Simulation summary

unsupported (0001) nanosheet of 7 cation layers taken from the wurtzite polymorph of GaN (P6_3mc), 2×2 cell, with 3 × (OH⁻ added on the positive face and H⁺ added on the negative face) per 35 Å² cell
functional: r²SCAN+rVV10
remark: not checked against measurements
mean bond length of nitrogen with 4 cation neighbours on the positively polarised face: 1.97 Å
average Bader charge of N_4c on the P+ surface: -1.59 e
average M–(μ_3-NH) bond length at the P+ surface: 2.05 Å
average Bader charge of NH coordinated to 3 cations on the positively polarized surface: -1.05 e
average M–(μ_2-NH2) bond length at the P+ surface: 2.06 Å
average Bader charge of NH2 coordinated to 2 cations on the positively polarized surface: -0.54 e